Calculated properties

formula  space group  case  method  remark  calculated band gap [eV]
AlSnV6  R-3  -  MS-PBEl  -  0.00
GaO6ScY2  R-3  -  B1WC  -  6.00
ordered CdGeSb1.5P0.5  C2  -  DFT (LDA)  -  0.00
Co6IrNi5  Cmmm  +4.5% axial strain along [001] at fixed cross-section  DFT-HSE06  -  0.00
ordered Zr0.5Ti0.5SeHBr  R3m  (0001)-plane biaxial strain: -0.75%  HSE06+D3  -  2.00
Mg2MoInO6  R3  +2% biaxial strain in the (0001) plane  DFT (LDA)  -  0.00
Au8Fe  I4/mmm  -  OFR2  -  0.00
Mg4Nb2O9  P321  P321 order with 50% unlike pairs  DFT-HSE06  -  1.63
Au2Ni3PdTa2  Ibam  Ibam-type order, 50% pairs of dissimilar atoms  DFT-HSE06  -  0.00
CoNi2RuSi8  R-3m  9 GPa  HISS  -  0.00
AuPt9Sn2  P4/mmm  -  HISS  -  0.00
ordered YIn0.5Ga0.5  P4/mmm  -  DFT-HSE06  doubtful: it relaxed to a cell whose proportions differ from the given one's by over 8%  0.00